Calculated properties

rev-vdW-DF2 gives CH3CO(ads) → CH3(ads) + CO(ads) on O-covered Rh(111), initial O coverage 11.9 atoms nm⁻² (surface cell area 1.01 nm²) (remark: not checked against measurements) a reaction energy with each species adsorbed separately of -0.36 eV. CCSD(T)//ωB97X-D3(BJ) predicts that the reaction of WOF4 with CH3SH to form WO(CH3S)F3 and HF in the gas phase (remark: the same calculation in ωB97M-V missed its lab check on activation energies; the saddle lies below the separated products; its basis overbinds saddles with such heavy atoms, so the barrier is probably too low) has a 298 K activation enthalpy for the singlet channel measured from the separated-reactant asymptote of 38.0 kJ mol⁻¹. rev-vdW-DF2 gives the reaction Ru(acac)2(CO)2* → Ru(acac)(CO)2* + acac* on Al-terminated RuAl(100) precovered with 4.3 C2H5 per nm² (1.61 nm² cell, acac: acetylacetonate) (remark: this method missed its lab check on clean surfaces' barriers; the clean surface was searched harder than the layer; only an estimate, as no saddle converged; it binds differently on the clean surface) a coverage-induced shift of the transition-state energy from its clean-surface value, both relative to the gas phase of 2.59 eV. PBEsol ΔSCF on r²SCAN+rVV10 geometries gives a surface Hf atom (bonded to 6 O, and to Cl of the adsorbate; 1.1 Å below the adsorbate-free surface's top heavy atom) beside intact adsorbed BCl3 on clean m-HfO2(001) (areal coverage of 0.95 per square nanometer) (remark: its lab check passed, but had no case like this; the surface is metastable, as it has a lower form; at best metastable, as a reacted form is lower; a bond of the surface opens; less sure for a transition metal in a compound) a ΔBE(Hf 4f7/2) vs. the substrate peak of -0.25 eV. HSE06 gives monoclinic (P21/c) HfO2 with La on 6.25% of the cation sites and P on 6.25% of the cation sites (stress-free, one quasi-random Hf28La2P2O64 cell) a direction-averaged clamped-strain static permittivity of 17.6, a minimum principal static dielectric constant (clamped, constant strain) of 15.3, an intermediate principal value of the clamped static dielectric tensor of 17.6 and a maximum principal value of the clamped static dielectric tensor (constant strain) of 20.0. ωB97M-V/SMD//B3LYP-D4 with no outer waters gives the aqueous [Sc(H3SiO4)(OH)(H2O)4]⁺ ion (octahedral, singlet, ligand bound by 1 O, protonated at O ×3; ligand, in any protonation state: silicate) (remark: a structure keeps a stray imaginary mode) a Sc–O(ligand) Wiberg bond index of 0.67, a Wiberg index for the scandium–hydroxide bond of 0.83, a lowest Sc–OH2 Wiberg bond index of 0.27 and a highest Wiberg bond index (WBI) between Sc and a coordinated water molecule of 0.33. HSE06 gives Al_Zr–F_O in ordered Hf0.5Zr0.5O2 (Pc) (polar orthorhombic phase, Hf and Zr in alternate (001) planes, charge +1, spin 1/2, on the O site with 2 Hf and 1 Zr at a mean 2.11 Å, about C1 symmetry, nucleus: O with 2 Zr at 2.00 to 2.25 Å and 1 Hf at 2.13 Å, 2.78 Å from the atom with the most spin) (remark: a lower, rearranged state exists) an isotropic ¹⁷O hyperfine constant A_iso of -6.36 MHz, a ¹⁷O anisotropic hfi parameter (A∥ − a)/2 of -5.59 MHz, a quadrupolar coupling constant χ of oxygen-17 of 1.54 MHz, a η of 0.44, a net spin within the atom's Voronoi cell of 0.031 electrons and a l = 0 projected spin population in the atom's PAW sphere of 0.001 electrons. ωB97M-V//ωB97X-D3(BJ) predicts that the gas-phase oxidative addition of HF to Ru(CO)4 to form RuHF(CO)4 (remark: this method missed its lab check on activation energies) has a 298 K activation enthalpy for the singlet channel measured from the separated-reactant asymptote of 55.9 kJ mol⁻¹.